Calculated properties

compound & method & shortest film–substrate distance [Å] & dipole-induced potential shift at the interface [eV] \\
\hline
Fm-3m LaTe(100) on Pnma SrCO3(101) & r²SCAN+rVV10 & 2.58 & 1.39 \\
R-3m PtCoO2(11-20) on P63mc BeO(11-20) & r²SCAN+rVV10 & 1.71 & 0.183 \\